DFT results

P diffusion within the Σ5 symmetric tilt grain boundary with (310) boundary plane and [001] tilt axis in fcc Rh
functional: RPBE
remark: the same calculation in r2SCAN missed its lab check
Q ∥ [001] (incl. any defect formation): 1.30 eV
Q ∥ [1-30] (incl. any defect formation): 1.50 eV
minimum activation energy over directions, referenced to bulk diffusion: -0.59 eV
Qgb − Qv + E_seg (minimum over directions, E_seg < 0 for segregation): -2.33 eV

diffusion of Cl along the (11-21)[1-100] symmetric tilt GB in hcp Ru
functional: PBEsol
remark: the same calculation in r2SCAN missed its lab check
Q ∥ [1-100] (incl. any defect formation): 3.20 eV
Q ∥ [11-2-6] (incl. any defect formation): 3.31 eV
minimum activation energy over directions, referenced to bulk diffusion: -0.87 eV
Qgb − Qv + E_seg (minimum over directions, E_seg < 0 for segregation): -2.01 eV

C diffusion within the Σ5 symmetric tilt grain boundary with (210) boundary plane and [001] tilt axis in fcc Cu
functional: r2SCAN
remark: this method missed its lab check
Q ∥ [001] (incl. any defect formation): 0.60 eV
Q ∥ [1-20] (incl. any defect formation): 0.92 eV
minimum activation energy over directions, referenced to bulk diffusion: -0.56 eV
Qgb − Qv + E_seg (minimum over directions, E_seg < 0 for segregation): -1.38 eV